DFT results

We ran DFT (PBE) on Ti substituting for Nb (site 1 of 2) in TaNbO5 (Pmm2) (1 in 4) and found that its lattice constant a is 3.848 Å, its lattice constant b is 7.491 Å, its lattice constant c is 6.220 Å, its mean distance from the doped site to its 5 nearest neighbours is 1.982 Å and its change in volume per atom is 0.197 %.